Simulation summary

| Formula | Symmetry | System | Theory | Remark | E(3+/+) - E_VBM [eV] | E_CBM - E(3+/+) [eV] |
|---|---|---|---|---|---|---|
| FeSi-type RuSi | P213 | interstitial Ta | HSE06 hybrid DFT | an unsure finite-size correction; not converged with the cell's size; a lower state may be missing; spin-orbit coupling matters here, and is left out; less sure for a partly filled d or f shell; the guest may have taken a host atom's site; this method missed its lab check | 0.32 | 0.43 |